Computed values

According to SevenNet-0 (machine-learned potential), Hf2Nb3N4 (P-3m1) has an incompressibility of 242 GPa.